bare, unpassivated NiSi(010) (space group No. 62, Pnma setting, b shortest), surface Ni atom (bonded to H and 4 Si, and to Si of the adsorbate; 0.1 Å above the adsorbate-free surface's top heavy atom) beside reacted SiH4 (split into SiH3 (on Ni and Si) and H (on Si)), coverage 0.89 per nm²; PBEsol ΔSCF on r²SCAN+rVV10 geometries (remark: its lab check passed, but had no case like this; the thin slab distorts; the surface is metastable, as it has a lower form; its calibration, in a metal, may not carry over; other products may be lower); Ni 2p3/2 binding energy (referenced to the Fermi level, calibrated to one measured line): 853.19 eV
amorphous In-Ga-Zn-O (In:Ga:Zn = 2:1:3), O atom (bonded to 1 In and 3 Ga at 1.86 to 2.33 Å), defect-free, quenched sample 1; r2SCAN (remark: such values missed their lab check; a learned potential made the glass; the sign means little, as η is near 1); ¹⁷O quadrupolar coupling constant C_Q: 2.63 MHz; EFG tensor asymmetry: 0.97
(11-20) 180° domain wall in wurtzite CdSe, the armchair inversion boundary, at +3% biaxial strain across the polar axis; r²SCAN+rVV10 (remark: this method missed its lab check); interfacial expansion normal to the DW: 11 pm
clean (0001) face of Al2O3 in the alpha phase, C atom (in C4H10AlO; bonded to 3 H and C; one of 2 alike) of reacted AlMe2(OiPr) (split into C4H10AlO (on Al and O) and CH3 (on Al)), coverage 0.73 per nm²; HSE06 ΔSCF on r²SCAN+rVV10 geometries (remark: not checked against measurements; other products may be lower); C 1s ΔBE relative to C bound to 3 H and C in gas-phase DMAI: -0.20 eV
gaseous MoCpCl, name: chloro(cyclopentadienyl)molybdenum; ωB97M-V//ωB97X-D3(BJ); Mo 4d contribution to the orbital from which the electron is removed in vertical ionisation: 84 %; C 2p contribution to the orbital from which the electron is removed in vertical ionisation: 14 %; RMS radius of the orbital vacated by vertical ionization: 1.4 angstrom
InGaZnO4 (space group P2/m), Mg-vacancy pair (MgZn–VZn), Ga and Zn ordered in rows, charge -1, spin 1/2, about C1 symmetry, nucleus: O with 3 In at 2.09 to 2.10 Å, 3.08 Å from the atom with the most spin; HSE06 (remark: this charge is never the stable one); a_iso(¹⁷O): -8.40 MHz; anisotropic ¹⁷O hyperfine coupling constant b (A∥ = a + 2b): -5.75 MHz; oxygen-17 quadrupole coupling constant (QCC): 3.55 MHz; asymmetry parameter of the electric-field-gradient (EFG) tensor: 0.16; net spin within the atom's Voronoi cell: 0.032 electrons; PAW-sphere s spin population of the atom: 0.001 electrons
the reaction Al(N(CH3)2)Br2* → Al(N(CH3)2)Br* + Br* on Al-terminated Al3Ti(110); r²SCAN+rVV10//rev-vdW-DF2 (remark: this method puts whole depositions too far uphill); energy of reaction with all species adsorbed separately: 0.14 eV
Si(100)-(2×1) surface with every surface dimer terminated by one H per atom, etch step (*Ge)(*Si)(*SiH)SiF + HF(g) → (*Si)(*SiH)SiF2 + *GeH (HF breaking the Si-Ge back bond; Ge in place of one of the site's Si neighbours), 1.18 nm² cell; transition-state theory on ωB97M-V//r²SCAN+rVV10 (remark: r2SCAN+rVV10 missed its lab check on barriers); lg(r/s⁻¹) per free surface site at 25 °C, starting from the gas at a pressure of 1 Torr: -18.1; lg(r/s⁻¹) per free surface site at 250 °C, starting from the gas at a pressure of 1 Torr: -9.1; lg(r/s⁻¹) per free surface site at 600 °C, starting from the gas at a pressure of 1 Torr: -4.1; log10 of the rate constant (s⁻¹) from the adsorbed state at 25 °C: -14.1; log10 of the rate constant (s⁻¹) from the adsorbed state at 250 °C: -2.8; log10 of the rate constant (s⁻¹) from the adsorbed state at 600 °C: 3.2
CH3C(CH3)O* dissociation into CH3CCH3* and O* on the Si-terminated C49-TiSi2(021) surface (a < c < b); r²SCAN+rVV10//rev-vdW-DF2 (remark: not checked against measurements; the surface itself rearranges); energy of reaction with all species adsorbed separately: -0.58 eV
Ge(001)-2×1, otherwise covered with H, at −3.0% in-plane strain, reaction Cl* + H* → HCl(g) (recombinative desorption) at the two atoms of one dimer (Ge-Cl and Ge-H), 2.41 nm² cell; transition-state theory on HSE06-D3(BJ)//r²SCAN+rVV10 with a ωB97M-V cluster correction (remark: r2SCAN+rVV10 missed its lab check on barriers; the products lie above the transition state); common logarithm of the reaction rate constant over the barrier (s⁻¹) at T = 300 °C: -3.8; common logarithm of the reaction rate constant over the barrier (s⁻¹) at T = 400 °C: -1.3; common logarithm of the reaction rate constant over the barrier (s⁻¹) at T = 500 °C: 0.6
β-Si3N4(0001) with 6.0 NH2 and 6.0 NH per nm², C atom (in C6H19HfN4; bonded to 3 H and C; one of 2 alike) of the adsorbed product of the step N-Hf(NEtMe)3* + N2H4 → N-Hf(NEtMe)2(NHNH2)* + HNEtMe (earlier: Hf(NEtMe)4 binds at N-H and loses NEtMe as HNEtMe), coverage 0.67 per nm²; HSE06 ΔSCF on r²SCAN+rVV10 geometries (remark: its lab check passed, but had no case like this; the product may have lower forms); C 1s XPS peak position on a binding-energy scale zeroed at the adsorbate-free surface's vacuum level and calibrated with one measured line: 288.62 eV
anatase (TiO2)_8 containing 3 substitutional Si at Ti positions, one quasi-random cell, stress-free, space group P2, the ideal anatase cell's axes a ≤ b; PBEsol on r²SCAN+rVV10 geometries (remark: not checked against measurements); site-averaged aa component of the Si Born effective charge tensor: 4.84 e; ⟨Z*bb⟩ of Si: 4.84 e; site-averaged BEC of Si along c: 4.31 e; site-averaged aa component of the Ti Born effective charge tensor: 5.56 e; ⟨Z*bb⟩ of Ti: 5.56 e; site-averaged BEC of Ti along c: 5.36 e
bare W(110), reaction [C2H3O2]* + Mo(cht)(CO)3 → [C2H3O2]Mo(cht)(CO)2* + CO (Mo(cht)(CO)3 = tricarbonyl(cycloheptatriene)molybdenum) at a full inhibitor layer of acetic acid (bound by AcOH → C2H3O2* + ½ H2; 7.4 per nm²), 1.48 nm² cell; optB88-vdW//r²SCAN+rVV10 (remark: not checked against measurements; an unconfirmed saddle); transition-state energy relative to the separated reactants: 1.07 eV; Ea from the adsorbed state: 1.85 eV
wurtzite GaN with substitutional Be (2.08% of cations) and substitutional O (2.08% of anions), stress-free, one quasi-random Ga47BeN47O cell; r²SCAN+rVV10 (remark: this method missed its lab check); εxx^∞ (x ⊥ c): 5.33; ε∞ (E ∥ c): 5.48
gas-phase reaction Al(CH3CH(CH2)CH3)2(CH3O) → Al(CH3CH(CH2)CH3)2 + CH3O; a collision-limit estimate on CCSD(T)//PBE0-D3(BJ) with Lindemann falloff (remark: not checked against measurements); upper bound on the rate constant as log10(k/s⁻¹), 300 °C, 100 Pa N2: -25.9
Si–H bond cleavage in the silicon cluster model SiH(SiH3)2-H by OH⁻ in aqueous solution, 2 further explicit waters, etchant at 1 mol/L, associative path; ωB97M-V/SMD//B3LYP-D4 (remark: this method missed its lab check); complexation free energy at 25 °C (reactant complex minus separated reactants): 30.7 kJ mol⁻¹; ΔG‡(TS1) vs. separated reactants (Si–O formation, 25 °C): 36.4 kJ mol⁻¹; relative free energy ΔG of the adduct IM1 at 25 °C (separated reactants taken as zero): 21.8 kJ mol⁻¹; ΔG of the second intermediate vs. separated reactants (bond broken, new group bound to the center, 25 °C): 47.1 kJ mol⁻¹; G(product complex) − G(separated reactants) at 25 °C: -61.3 kJ mol⁻¹
GaAs (space group F-43m), in uniaxial strain normal to (111), lateral lattice held; r2SCAN (remark: past the first instability in r2SCAN); length of the most stretched Ga–As bond at 15% tensile strain: 2.833 angstrom; length of the most stretched Ga–As bond at 16.5% tensile strain: 2.893 angstrom; length of the most stretched Ga–As bond at 18% tensile strain: 2.960 angstrom
dissociation of adsorbed CH2CH2I into adsorbed C2H4 and I on Ir(111); harmonic transition-state theory on r²SCAN+rVV10//rev-vdW-DF2 (remark: the same calculation in rev-vdW-DF2 missed its lab check on barriers); 200 °C forward rate constant, log10(k/s⁻¹): 13.0; 300 °C forward rate constant, log10(k/s⁻¹): 13.1; 400 °C forward rate constant, log10(k/s⁻¹): 13.1; log10 of the reverse rate coefficient in s⁻¹ per surface site at 300 °C, for unit coverages of the reacting species: -0.9
polar orthorhombic (Pca21) HfO2 with Co on 3.12% of the cation sites and compensating vacancies on 1.56% of the O sites, stress-free, one quasi-random Hf31CoO63 cell, single domain, axis 1 the long one and 3 along the polarization as counted from fluorite; PBEsol (remark: not checked against measurements); e33: -1.28 C m⁻²; e31: -1.52 C m⁻²; e32: -1.46 C m⁻²; e15: -0.23 C m⁻²; e24: 0.64 C m⁻²
the reaction W(OH)* + H* → W* + H2O* on Si-terminated tetragonal WSi2(112); harmonic transition-state theory on RPBE//rev-vdW-DF2 (remark: the saddle is only one stage's, and another may be higher; DFT didn't follow the whole path); common logarithm of the rate constant of the forward reaction in s⁻¹ per site, at 200 °C and unit coverages: -14.3; common logarithm of the rate constant of the forward reaction in s⁻¹ per site, at 300 °C and unit coverages: -9.6; common logarithm of the rate constant of the forward reaction in s⁻¹ per site, at 400 °C and unit coverages: -6.3; log10 of the reverse rate coefficient in s⁻¹ per surface site at 300 °C, for unit coverages of the reacting species: 10.3
gas-phase reaction Bi(NEt2)3 + NH3 → Bi(NH2)(NEt2)2 + HNEt2; transition-state theory on PBE0-D3(BJ) (remark: not checked against measurements; the barrier from the reactants' complex may be much higher); log10 of the pseudo-first-order rate coefficient (s⁻¹) at 200 °C under 100 Pa of the co-reactant: -3.4; log10 of the pseudo-first-order rate coefficient (s⁻¹) at 300 °C under 100 Pa of the co-reactant: -2.5; log10 of the pseudo-first-order rate coefficient (s⁻¹) at 400 °C under 100 Pa of the co-reactant: -1.7
the aqueous oxidation of the Ge-Si bond of GeH(SiH3)(OH)-SiH3 (a cluster model of SiGe) by peracetic acid, 3 further explicit waters, etchant at 1 mol/L, multistep oxidation; ωB97M-V/C-PCM//B3LYP-D4 (remark: this method missed its lab check; ωB97M-V's barriers for Ge and SiGe are far above those from measured etch rates); ΔG‡(25 °C, largest rise from reactants or any earlier minimum): 90.3 kJ mol⁻¹; log10(k_Eyring/s⁻¹) per bond at 25 °C with 1 mol/L etchant: -3.0
the gas-phase dissociative electron attachment e⁻ + Ni(NH2) → Ni⁻ + NH2; B2GP-PLYP-D3(BJ)//ωB97X-D3(BJ) (remark: not checked against measurements; the double hybrid and the other functionals disagree; spin-contaminated; an electronic state is unsure); reaction threshold energy from thermochemistry at 0 K: 0.78 eV
regular O atom near the a-SiO2/a-InGaZnO4 interface (model 2), 3.4 Å into the amorphous InGaZnO4 from interface 2, total charge +1, reaction: O-H → H on another O, sought towards the channel's middle; HISS (remark: one path at one site in one model; an end point may not be fully relaxed; the products have a lower arrangement; not checked against measurements); activation energy of the reverse reaction: 1.12 eV; reaction energy ΔEr (EFS − EIS): -0.56 eV